W(001)/orthorhombic Hf0.5Zr0.5O2/W(001) stack, Zr atom (bonded to 6 O at 2.07 to 2.40 Å; 3.1 Å into the orthorhombic Hf0.5Zr0.5O2 from the electrode's outer plane that the polarization points away from) in a stack by LAK ΔSCF on r2SCAN geometries (remark: atoms' shifts narrowly missed their lab check; one small model of the interface; a final state screened by an electron from the metal, up to 1 eV under the poorly screened one; the oxide's binding energies are probably too high) → EB^F(Zr 3d, solid) − EB^V(Zr 3d, ZrF4 gas) -9.37 eV
TiN(111)/o-Hf0.5Zr0.5O2/TiN(111) heterostructure with extra O at an areal density of 5.6 nm⁻², Zr atom (bonded to 8 O at 2.01 to 2.54 Å; 2.7 Å into the orthorhombic Hf0.5Zr0.5O2 from the electrode's outer plane that the polarization points away from) in a stack by PBEsol ΔSCF on r2SCAN geometries (remark: atoms' shifts narrowly missed their lab check; one small model of the interface; the oxide has a head-to-head domain wall; a final state screened by an electron from the metal, up to 1 eV under the poorly screened one; the oxide's binding energies are probably too high) → EB^F(Zr 3d, solid) − EB^V(Zr 3d, ZrF4 gas) -9.33 eV
a-ZrO2 between two TiN(001) contacts (5.2 extra O/nm²), Zr atom (bonded to 6 O at 2.07 to 2.24 Å and 1 N at 2.71 Å; 2.7 Å into the amorphous ZrO2 from the electrode's outer plane) in a stack by LAK ΔSCF on r2SCAN geometries (remark: atoms' shifts narrowly missed their lab check; one small model of the interface; a final state screened by an electron from the metal, up to 1 eV under the poorly screened one; the oxide's binding energies are probably too high) → EB^F(Zr 3d, solid) − EB^V(Zr 3d, ZrF4 gas) -8.83 eV
m-ZrO2(001) on a-SiO2, mean line of the regular Zr atoms inside the monoclinic ZrO2 in a stack by PBEsol ΔSCF on HSE06 geometries (remark: one small model of the interface) → difference of the Zr 3d binding energy from that of gaseous ZrF4 (the solid's counted from the valence band maximum of monoclinic ZrO2, and the gas's from the vacuum level) -10.92 eV
ZrO2/SiO2 on Si(001), mean line of the regular Zr atoms inside the amorphous ZrO2 in a stack by HSE06 ΔSCF (remark: one small model of the interface) → difference of the Zr 3d binding energy from that of gaseous ZrF4 (the solid's counted from the valence band maximum of Si, and the gas's from the vacuum level) -8.75 eV
bilayer of a-Hf0.5Zr0.5O2 on top of a-SiO2, mean line of the regular Zr atoms inside the amorphous Hf0.5Zr0.5O2 in a stack by r2SCAN ΔSCF on HSE06 geometries (remark: one small model of the interface) → Zr 3d binding energy relative to gas-phase ZrF4 (solid referenced to the valence band maximum of amorphous Hf0.5Zr0.5O2, gas to the vacuum level) -11.13 eV